DFT results

FeBaSi₃, film, in (100) orientation,, about 8 Å thick (on the ordered crystal's own axes), with Ni for the outermost Fe by PBEsol => work function Φ 3.37 eV
elemental manganese(111) surface (space group Pm3̄n), 5.4 Å film by PBEsol (remark: doubtful) => work function Φ 3.84 eV; vs expt.: Mn (I-43m): work function 3.89 eV
AgSr₄(101) surface (space group I4/m), 11.2 Å film by HSE06 => work function Φ 2.46 eV
Pt₃Ir(311) surface (space group Pm3̄m), 11.7 Å film by r2SCAN => work function Φ 5.53 eV
HfMo2Ga2 (space group P4/mbm), (100) surface, 10.3 Å film by HSE06 => work function Φ 4.19 eV
Ni₂Y₃Si₂(010) surface (space group Immm), 10.1 Å film by r2SCAN => work function Φ 3.70 eV
AgHfSc, film, in (001) orientation,, about 12 Å thick ({001} on the underlying tetragonal axes) by PBEsol => work function Φ 3.81 eV
Ag₆Au₂Mn(001) surface (space group C2/m), 18.1 Å film by PBEsol => work function Φ 4.50 eV